DFT results

Task: estimate the revPBE result for Td-tungsten telluride (remark: it relaxed far from the starting structure).
Answer: spin moment of W 0.00 μB

Q: What does GGA-PBE give for monoclinic WCl₄ (tungsten(IV) chloride) (C2/m, monoclinic)?
A: The spin moment of W is 0.00 μB.

Q: What does PBE0 give for monoclinic tungsten(IV) oxide?
A: The spin moment of W is 0.00 μB.

Q: What does PBE+U give for monoclinic W₁₀O₂₉ (P2/m, monoclinic)?
A: The spin moment of W is 0.51 μB.